[GW (G0W0 from PBE)] Sc2GaAlO6 (space group P-6m2), -3.6% biaxial strain in the (0001) plane, other dimensions held: calculated direct band gap = 5.872 eV
[r2SCAN] rhombohedral GeTe, under 6 GPa: calculated direct band gap = 0.322 eV
[HSE06@PBE] NaAuF₄ (space group I4/mcm, tetragonal): calculated direct band gap = 4.117 eV
[HSE06] CsPbCl3 (space group I4/mcm): calculated direct band gap = 3.154 eV
[r2SCAN] pyrochlore Lu₂Ti₂O₇, -3% (001) biaxial strain: calculated direct band gap = 2.851 eV
[HSE06] CdPbSTe (space group R3m, rhombohedral): calculated direct band gap = 1.481 eV
[HSE06@PBE] ordered K₀.₅Rb₀.₅AuO₂ (space group Amm2, orthorhombic), ε_biax = -3% in the (001) plane, all other strains zero: calculated direct band gap = 3.836 eV
[PBE0] ordered Hf₀.₅Ti₀.₅O₂ (space group I4₁/amd, tetragonal), at the lattice parameters of HfSiO₄: calculated direct band gap = 6.514 eV
[HSE06] ordered In₀.₅Ga₀.₂₅Al₀.₂₅P (space group Pm, monoclinic): calculated direct band gap = 1.930 eV
[HSE06] SrMgH₄ (space group Cmc2₁, orthorhombic), under 2 GPa: calculated direct band gap = 4.181 eV
[rSCAN] zinc-blende ZnS (space group F-43m), -2% uniaxial strain along [111]: calculated direct band gap = 2.649 eV; vs expt.: unstrained ZnS (zincblende, F-43m): band gap = 3.8 eV (direct)
[RPBE+D3] ordered KCl₀.₇₅Br₀.₂₅ (space group R3̄m, rhombohedral): calculated direct band gap = 5.049 eV